Simulation summary

Compound  Symmetry  System  Method  Result
EuIr2Si2  I4/mmm  (100) surface, 6.1 Å film  PBEsol  average DOS within approximately ±0.2 eV of the Fermi level 1.138 states/eV per atom; spin polarisation near the Fermi level 60.95 %; maximum local spin moment 6.786 μ_B
AuIn3  Pmmn  (100) surface, 10.4 Å film  TM  average DOS within approximately ±0.2 eV of the Fermi level 0.460 states/eV per atom
Ti2Sn3S6Se4  C2/m, No. 12  nanosheet, 2-layer stack  TM  average DOS within approximately ±0.2 eV of the Fermi level 0.186 states/eV per atom
RuRh2Pd  P4/mmm, No. 123  -  HSE06  average DOS within approximately ±0.2 eV of the Fermi level 0.830 states/eV per atom; Fermi velocity averaged over the Fermi surface 5.941 10⁵ m/s
Ti3GaC(110)  C2/m, No. 12  11.8 Å thin film  HSE06  average DOS within approximately ±0.2 eV of the Fermi level 0.446 states/eV per atom
TiPtGa  P63/mmc  (11-20) surface, 6.5 Å film  r²SCAN  average DOS within approximately ±0.2 eV of the Fermi level 0.930 states/eV per atom
SrMg2PtIn  I4mm, No. 107  -  r2SCAN+SOC  average DOS within approximately ±0.2 eV of the Fermi level 0.501 states/eV per atom
Sr2NiCu(10-10)  P63/mmc, No. 194  3.6 Å thin film  HSEsol  average DOS within approximately ±0.2 eV of the Fermi level 0.505 states/eV per atom